Calculated properties

Calculations on an O atom (bonded to 1 In and 2 Ga; 3.83 Å from the defect) at interstitial H (charge +1; as a hydroxyl; nearest metals Zn at 2.3 Å, Ga at 2.4 Å, Zn at 2.8 Å, In at 3.0 Å and Ga at 3.1 Å) in amorphous InGaZnO4 with LAK on r²SCAN geometries (remark: such values missed their lab check; a learned potential made the glass; the structure isn't a minimum in HSE06; includes a lasting rearrangement of the glass) yield an oxygen-17 quadrupolar coupling C_Q of 4.95 MHz.